Within r2SCAN+rVV10, amorphous Si15Ge5Se80 (remark: a learned potential made the glass; this method failed its lab check; its conductivities tend to be low) is found to have a vibrational thermal conductivity at 600 K in the Allen–Feldman model of 0.126 W m⁻¹ K⁻¹. Within r2SCAN+rVV10, 56TiO$_{2}$-44ZrO$_{2}$ glass (mol%) (remark: a learned potential made the glass; this method failed its lab check; its conductivities tend to be low) is found to have a vibrational thermal conductivity at 600 K in the Allen–Feldman model of 1.36 W m⁻¹ K⁻¹.